First-principles data

At the HSE06 + spin-orbit coupling level, the In0.4375Al0.4375Ga0.125As/AlP0.5Sb0.5 interface (substrate: InP(001)) (remark: the electron barrier from the first layer into the second and hole barrier from the first layer into the second missed their lab checks) shows a band offset CBM(AlP0.5Sb0.5) − CBM(In0.4375Al0.4375Ga0.125As) of 0.268 eV.
At the HSE06 + spin-orbit coupling level, the Si0.375Ge0.625/Ge0.875Sn0.125 interface (substrate: Ge(001)) (remark: the electron barrier from the first layer into the second missed its lab check) shows a band offset CBM(Ge0.875Sn0.125) − CBM(Si0.375Ge0.625) of 0.169 eV and a calculated band gap of Ge0.875Sn0.125 of 0.461 eV.